DFT results

Calculations on a (110)-oriented Cs2YAgF6 surface [Fm-3m] (10.0-Å-thick slab) with DFT-PBE yield a γ_surf of 0.2 J m-2.
Calculations on the (11-20) surface of ScAlN2 [R3m] (9.8 Å film) with DFT-PBE yield a γ_surf of 1.3 J m-2.
With PET-OMAD-S (machine-learned potential), we obtain for a (11-20)-oriented ScTiCN surface [R3m] (7.8-Å-thick slab) a γ_surf of 3.0 J m-2.
Calculations on a (010)-oriented PdNiGe2 surface [Pmn2_1] (16.7-Å-thick slab) with optB86b-vdW (remark: doubtful: it includes the strain energy of another functional's geometry) yield a γ_surf of 1.7 J m-2.
Calculations on the (110) surface of PbBi [P4/mmm] (10.0 Å film) with PET-OMat-S (machine-learned potential) yield a γ_surf of 0.3 J m-2.
With revPBE, we obtain for a (0001)-oriented hcp Cu surface [P6_3/mmc] (10.6-Å-thick slab) (remark: doubtful: it includes the strain energy of another functional's geometry) a γ_surf of 1.1 J m-2. Measurements on Cu (Fm-3m) find a mean surface energy of 1.7 J/m² (solid-vapor).
Calculations on a (001)-oriented CoNiSi2 surface [P2_1] (4.5-Å-thick slab) with DFT-r2SCAN yield a γ_surf of 1.4 J m-2.
With DFT-r2SCAN, we obtain for a (001)-oriented NbPS surface [Immm] (6.0-Å-thick slab) (remark: doubtful: it includes the strain energy of another functional's geometry) a γ_surf of 1.5 J m-2.
Calculations on a (001)-oriented B20 RhSn surface (7.7-Å-thick slab) with DFT-PBEsol yield a γ_surf of 1.2 J m-2.
Calculations on a (100)-oriented tetragonal BaFe2As2 surface [I4/mmm] (11.7-Å-thick slab) with DFT-PBE (remark: doubtful: it includes the strain energy of another functional's geometry) yield a γ_surf of 1.2 J m-2.
Calculations on a (001)-oriented bcc Ta surface (10.0-Å-thick slab) with EAM (force field) yield a γ_surf of 2.3 J m-2. Experimentally, Ta (bcc, Im-3m) has a mean surface energy of 2.8 J/m².
Calculations on a (110)-oriented TiRuO4 surface [I4_1md] (4.6-Å-thick slab) with DFT-r2SCAN (remark: doubtful: it includes the strain energy of another functional's geometry) yield a γ_surf of 1.4 J m-2.
Calculations on a (11-20)-oriented CoAgCu2 surface [P-6m2] (5.2-Å-thick slab) with EAM (force field) yield a γ_surf of 1.5 J m-2.
With PET-OMat-S (machine-learned potential), we obtain for a (11-20)-oriented Ga2AlB2P5 surface [R3m] (7.2-Å-thick slab) a γ_surf of 0.6 J m-2.
With DFT-PBE, we obtain for a (110)-oriented CrNbO4 surface [I4_1md] (4.7-Å-thick slab) a γ_surf of 0.9 J m-2.
Calculations on a (110)-oriented Pb5Se4Te surface [C2/m] (8.2-Å-thick slab) with DFT-PBE (remark: doubtful: it includes the strain energy of another functional's geometry) yield a γ_surf of 0.3 J m-2.
With PET-OMat-S (machine-learned potential), we obtain for the (10-10) surface of HfTiN2 [P-3m1] (10.5 Å film) a γ_surf of 1.5 J m-2.
With MACE-MPA-0 (machine-learned potential), we obtain for the (110) surface of NbCoPb [F-43m] (10.6 Å film) a γ_surf of 1.5 J m-2.
Calculations on a (110)-oriented rock-salt PbTe surface (18.2-Å-thick slab) with PET-OMat-S (machine-learned potential) yield a γ_surf of 0.2 J m-2.
Calculations on a (010)-oriented IrPd2NiGe2 surface [P2_1/m] (7.5-Å-thick slab) with SevenNet-0 (machine-learned potential) yield a γ_surf of 1.3 J m-2.
With revPBE, we obtain for the (11-20) surface of InAlPAs [R3m] (8.2 Å film) (remark: doubtful: it includes the strain energy of another functional's geometry) a γ_surf of 0.4 J m-2.
With DFT-PBEsol, we obtain for a (100)-oriented InBAsP surface [Pmn2_1] (7.4-Å-thick slab) a γ_surf of 0.7 J m-2.
With DFT (LDA), we obtain for the (001) surface of SnC [Fm-3m] (4.7 Å film) (remark: doubtful: it includes the strain energy of another functional's geometry) a γ_surf of 1.0 J m-2.
With MACE-MPA-0 (machine-learned potential), we obtain for the (100) surface of Sc2InN3 [C2/m] (6.8 Å film) a γ_surf of 1.0 J m-2.